Within GLLB-SC, the indium gallium aluminum phosphide InGaAlP3 (space group P3m1) ([1-100]–[0001] shear strain: +3.6%) is found to have a hole mass (harmonic mean over directions) of 0.291 m_e.
Within r2SCAN, the ruthenium tungsten vanadium oxide Ru2WVO8 (space group Cmmm) is found to have a density of states within about 0.4 eV of the Fermi level of 0.552 states/eV per atom.
Within HSE06, SiGe7 (space group P-43m) is found to have a calculated band gap of 0.69 eV.
Within PBE+U, the strontium iron vanadium oxide Sr5Fe2V3O14 (space group P-3m1) is found to have a largest spin moment on one atom of 3.720 μB.
Within GFN1-xTB (tight binding), Ge1 N4 Si2 (space group P2_1/m) (+2% strain along [100], no Poisson relaxation) is found to have a mean electron effective mass of 1.08 electron masses.
Al1 B1 P2 (space group P3m1) was studied in r2SCAN (remark: without LO-TO splitting), where its highest zone-center phonon frequency equals 701 cm⁻¹.
Within HSE06@PBE, 3C-silicon carbide ((110) in-plane biaxial strain of +0.75%) is found to have a calculated smallest direct gap of 5.631 eV. When unstrained SiC (3C, F-43m) is measured, the smallest direct gap is 5.8 eV (X5v-X1c critical point transition, assigned with band calculation, reflectivity).
Within HSEsol, a free-standing 2D crystal of ordered Mo0.5W0.5S2 is found to have an ionization potential of 6.31 eV.